Simulation summary

TeO2 glass, reaction Te-O + H2O → Te-OH + H-O of one molecule with one Te-O bond, at one 1.86 Å bond picked as typical, with the attacked Te bonded to 4 O, and the leaving O to 2 Te at an angle of 156° to the bond, in the product | r2SCAN+rVV10 (remark: a learned potential made the glass) | separation between the Te under attack and the departing O: 2.43 Å | r(Te_attacked–O_molecule): 1.95 Å | r(O_mol···H_transferred): 2.91 Å | O(leaving)–H(transferred) distance: 0.99 Å